DFT results

- W3MoTe4Se4 (space group Pm): PET-OMAD-S (machine-learned potential) (remark: doubtful: it includes the strain energy of another functional's geometry) excess enthalpy over a mechanical mixture of Pm W3MoTe8 and Pm W3MoSe8 -8.769 meV per atom